Calculated properties

With r2SCAN+rVV10, we obtain for a surface Ru atom (bonded to 6 Al and 4 Ru, and to 3 C of the adsorbate; 0.4 Å above the adsorbate-free surface's top heavy atom) beside intact adsorbed (2,4-dimethylpentadienyl)(ethylcyclopentadienyl)ruthenium on clean RuAl(110) (θ = 1.00 nm⁻²) (remark: partly dissociated, with a bond stretched by over 18%) a minimum Ru–Al bond length of 2.56 Å, a longest Ru–Al bond of 2.89 Å, a shortest Ru-Ru bond distance of 2.91 Å, a longest Ru–Ru bond length of 3.24 Å, a shortest Ru(surface)–C(adsorbate) bond length of 2.14 Å and a d_max(Ru–C) to the adsorbate of 2.30 Å.
Calculations on a Mn-for-Si substitution (Mn_Si) in sinoite (disilicon dinitride oxide) (charge -1, spin 2, about C1 symmetry, nucleus: Mn with 1 O at 1.81 Å and 3 N at 1.87 to 1.96 Å, part of the defect and with the most spin) with r2SCAN on HSE06 geometries (remark: not checked against measurements) yield a ⁵⁵Mn NQCC (eQV_zz/h) of -29.3 MHz.
Calculations on Sb adatom on free-standing monolayer GaSe with hybrid DFT (HSE06) (remark: such sites, shapes and spins missed their lab check) yield a N_↑ − N_↓ (q = +2) of 1 μ_B, a Sb–Se bond length to the nearest neighbor (q = +2) of 2.63 Å, a z(Sb) − z(outer atomic plane), charge state q = +2 of 1.80 Å, a net atomic charge of Sb from Bader analysis, charge state +2 of 0.86 e, a N_↑ − N_↓ (q = +1) of 2 μ_B and a Sb–Se bond length to the nearest neighbor (q = +1) of 2.60 Å.
Calculations on a Zn-for-Ti substitution (Zn_Ti) in anatase (titania) (M_tot = 2 μ_B at q = +2, M_tot = 1 μ_B at q = +1) with DFT (r2SCAN) (remark: the same atoms are lower as another defect; one charge would lose its carrier to a band; the host also self-traps holes; from an extrapolated curve; such barriers missed their lab check, and real ones can be far lower) yield a classical hole-capture energy barrier from the crossing of the configuration-coordinate curves, initial charge +1 of 0.15 eV.
With DFT (r2SCAN), we obtain for a Zn atom (neighbours O at 1.87, 1.88 and 1.99 Å; nearest metal Zn at 2.84 Å; 2.83 Å from the defect) at an O vacancy (charge +2; the missing O was bonded to 2 Ga and 1 Zn; nearest metals Zn at 2.8 Å, Ga at 2.9 Å, Ga at 3.0 Å, Zn at 3.0 Å and Ga at 3.3 Å) in amorphous Ga-Zn-O with Ga:Zn = 1:2 (remark: not checked against measurements; a learned potential made the glass; includes a lasting rearrangement of the glass; without the cell's charged background, about 0.2 eV higher per unit of positive charge; with the core hole its sign may differ) a Zn 1s XPS binding energy shift (initial-state approximation) referenced to the mean of all Zn sites in the defect-free film of 0.88 eV and a defect-induced initial-state shift in the Zn 1s binding energy of the same atom of 0.75 eV.
With HSE06 on r2SCAN geometries, we obtain for a Zn atom (bonded to 4 O; 2.22 Å from the defect) at interstitial H (charge +1; as a hydroxyl; nearest metals Zn at 2.2 Å, Zn at 2.4 Å, Zn at 2.5 Å, Zn at 2.6 Å and Zn at 3.0 Å) in amorphous In-Zn-O with In:Zn = 1:5 (remark: such values missed their lab check; a learned potential made the glass; includes a lasting rearrangement of the glass) a ⁶⁷Zn NMR quadrupolar coupling parameter C_Q of -22.8 MHz.
Calculations on the gas-phase ligand-exchange reaction W(CH₃)₆ + SiH₃N(CH₃)₂ → W(N(CH₃)₂)(CH₃)₅ + SiH₃CH₃ with r2SCAN-D4//ωB97X-D3(BJ) (ωB97X-V for some structures) (remark: not checked against measurements) yield a reaction enthalpy ΔHr (298 K) of -77.0 kJ/mol.
With DFT (r2SCAN), we obtain for N at the coincidence interface of Cu(111) with Ta-terminated rock-salt TaN(111) (most stable site, one solute atom per 0.72 nm², matched at 13:9 surface cells, rotated by 13.9°, TaN strained by -2.3% and -2.3%) (remark: an idealized interface, with no sites tried inside the TaN; the partner has distorted) a nearest Cu neighbour distance from the N solute of 1.96 Å, a nearest Ta neighbour distance from the N solute of 2.05 Å, a smallest N-N spacing around the solute, measured from the solute atom of 2.56 Å, a N solute charge from Bader analysis of -1.52 e and a N solute Voronoi volume of 9.0 Å³.
Calculations on an H atom (of a hydroxyl; nearest O at 0.988 and 1.63 Å; its O has Zn at 1.85 Å (which has 4 O), Zn at 1.95 Å (3 O)) at interstitial H (charge -1; as a hydroxyl; nearest metals Zn at 2.3 Å, Ga at 2.4 Å, Ga at 2.5 Å, Zn at 2.6 Å and Ga at 3.3 Å) in amorphous Ga-Zn-O with Ga:Zn = 2:1 with HSE06 on r2SCAN geometries (remark: such values missed their lab check, which had only other elements; a learned potential made the glass; it may ionize in a larger cell; metals trap two of the electrons) yield a ²H quadrupole coupling constant C_Q of 0.215 MHz and an electric-field-gradient (EFG) asymmetry η of 0.06.
Calculations on OH⁻-induced Ge–Ge cleavage of Ge(GeH₃)(OH)₂-GeH₃ in water (cluster model for Ge) (2 additional explicit H₂O, etchant at 1 mol L⁻¹, associative reaction path) with ωB97M-V/C-PCM//B3LYP-D4 (remark: this method missed its lab check) yield a relative Gibbs energy of the post-reaction complex (25 °C, separated reactants as zero) of -12.6 kJ/mol.
Calculations on a Si-for-Zr substitution complexed with a N-for-O substitution (Si_Zr–N_O) in monoclinic zirconium oxide (q = -1, 4-coordinate O site, point group C1) with PBEsol at r2SCAN's lattice yield an average Si–O bond length over 3 bonds to the defect Si of 1.686 Å and a N-Si bond distance at the defect site of 1.766 Å.
With DFT (r2SCAN), we obtain for Zr migration by the vacancy mechanism in W2C (space group P-31m) (on W's site, paired with a vacancy of W, rich limits set by the pure elements or spontaneous vacancies, ignoring other compounds) (remark: this method missed its lab check; diffusion in real samples may be far faster) an activation energy of diffusion with equilibrium vacancies, W-rich of 4.44 eV and an activation energy of diffusion with equilibrium vacancies, C-rich of 4.40 eV.
With DFT (r2SCAN), we obtain for a P-for-Si substitution complexed with a Cl-for-C substitution (P_Si–Cl_C) in 4H-carborundum (space group P6₃mc) (4H polytype, charge +1, Cs symmetry, local vibrational mode: the 2nd highest of 3, mostly of atoms other than the defect's P, in a phonon gap) a kinetic energy fraction of the mode localized on the larger contributor of the 2 C neighbors at 1.81 Å from the defect P of 0.50, a squared amplitude of the normalised mass-weighted eigenvector on a C atom 1.81 Å from the defect P, smaller of 2 such values of 0.14, a mode KE fraction on one Si (2.47 Å from defect P) of 0.10, a fraction of the mode's kinetic energy localized on the defect's P atom of 0.04 and a mode KE fraction on one Si (2.46 Å from defect P) of 0.02.
Calculations on a F-for-O substitution (F_O) in tetragonal zirconium orthosilicate (space group I4₁/amd) (charge 0, spin 1/2, about Cs symmetry, nucleus: Zr with 8 O at 2.12 to 2.31 Å, 3.63 Å from the atom with the most spin) with r2SCAN on HSE06 geometries (remark: this charge is never the stable one) yield an atomic spin population (Voronoi partitioning) of 0.009 electrons.
Calculations on an O atom (bonded to C and Si, and to Mo of the surface; one of 2 alike) of intact adsorbed (3-aminopropyl)triethoxysilane on clean Mo(110) surface (θ = 0.65 nm⁻²) with r2SCAN on r2SCAN+rVV10 geometries yield an O Bader charge (ground state) of -1.41 e, a final-state partial charge on O from Bader analysis, including the charge of the core hole of -0.86 e, an adsorbate Bader electron gain in the core-hole state (overstates charge transfer) of 0.52 and a range (max − min) of O 1s shifts over like atoms in the initial-state approximation of 0.09 eV.
Calculations on the reaction Ni(CH2CHCH2)(Cp)* → Ni(Cp)* + CH2CHCH2* on Ni-terminated δ-Ni2Si(100) (axes b < a < c) precovered with 5.7 CH3 per nm² (slab cell with a surface area of 1.05 nm²) with harmonic transition-state theory on RPBE//rev-vdW-DF2 (remark: the layer rearranges into a higher form than its reference, and a lower one may exist; may be too fast, as any rise to the separated fragments isn't counted) yield a log10 of the reactive uptake coefficient at 300 °C, excluding site blocking by the layer of -29.4.
With r2SCAN+rVV10 on rescaled rev-vdW-DF2 geometries, we obtain for Cu substituting for one Al atom in the outermost atomic layer of Al-terminated NiAl(100) (remark: the same calculation in rev-vdW-DF2 missed its lab check on pure metals; the clean slab may be magnetic) a reaction energy ΔE for host + Cu(s) → Cu-substituted host + Al(s) of 0.29 eV.
Calculations on an O atom (bonded to 3 Ga at 1.87 to 1.93 Å) in amorphous In-Ga-O with In:Ga = 1:1 (pristine, quenched model 5) with LAK on r2SCAN geometries (remark: such values missed their lab check; a learned potential made the glass) yield a ¹⁷O C_Q of 5.98 MHz.
Calculations on the etch reaction ZnF2(s) + PEt3(g) → ZnF2(PEt3)(g) of ZnF₂ (bulk) (space group P42/mnm) with ωB97M-V//r2SCAN+rVV10 (remark: only r2SCAN+rVV10 has a lab check's verdict) yield a total reaction energy per atom removed of 1.59 eV.
Calculations on Fe on In's site at the intrinsic stacking fault on (111) in cubic indium(III) arsenide (space group F4̄3m) (q = 0) with r2SCAN (VASP) (remark: not checked against measurements) yield a segregation energy at the site closest to the fault plane (negative = bound) of -0.007 eV, a segregation energy at the lowest-energy site near the fault (negative = bound) of -0.011 eV and a change in the fault energy per 1% of sites (of the In sites, estimated for a dilute random solution) of -0.5 mJ/m².
With r2SCAN with HSE06 band edges, we obtain for a Co-for-Li substitution (Co_Li) in LiNbO3-type lithium metatantalate (remark: such peaks were too low in GaN; this method missed its lab check on levels) a PL peak position for radiative electron capture by the +3 charge state of 3.33 eV.
With hybrid DFT (HSE06), we obtain for H_i in the interfacial region of SiO₂ on Si(110) (3.0 Å into a-SiO₂ from interface 2, 1 O neighbours at q = +1, 1 Si neighbours at q = -1, EF = E_VBM(Si), vs. H₂ molecules) (remark: one site in one model; not checked against measurements) a formation energy (q = +1) of 0.42 eV.
With a mean-field microkinetic model on optB88-vdW//rev-vdW-DF2 (worse than guessing on published processes), we obtain for thermal ALD of HfSi on Si-terminated HfSi(210) (axes b < c < a) from Hf(N(CH3)2)3Cp, then SiHCl3, then H2 (doses: 10 Pa for 2 s then 100 Pa for 10 s then 100 Pa for 10 s, with 5 s purges) (remark: this model missed its lab check; the model has no sink for the precursor's carbon, so any that stays limits growth; some by-products' volatility is assumed; no growth of HfSi, with solid C favoured; that may be false, as this functional puts deposition too far uphill) a net areal density of Hf atoms added per cycle at 100 °C of 0.00 atoms/nm², a net areal density of Si atoms added per cycle at 100 °C of 0.00 atoms/nm², a net areal density of Hf atoms added per cycle at 200 °C of 0.00 atoms/nm² and a net areal density of Si atoms added per cycle at 200 °C of 0.00 atoms/nm².
Calculations on subsurface interstitial Cl under the Al-terminated γ-TiAl(110) surface (indices of the four-atom cell, 1.5 Cl atoms/nm², most stable site 2.15 to 5 Å deep) with rev-vdW-DF2 (remark: metastable, as a structure with a displaced host atom lies lower) yield a vibrational wavenumber of Cl in the frozen host (lowest of its three modes) of 333 cm^-1, a middle of the three vibrational frequencies of Cl (host atoms fixed) of 338 cm^-1 and a Cl local vibrational mode (LVM) frequency, highest of three, host frozen of 372 cm^-1.